DFT (PBE) run on W5MoN6 [P-6m2], at 10 GPa finished: relative volume change = -2.558 %
DFT (PBE) run on OsRuAl4 [C2/m], +2.4% shear strain between [010] and [100] (remark: doubtful: the gap is so narrow that the bands may be crossed or inverted) finished: calculated minimum direct band gap = 0.461 eV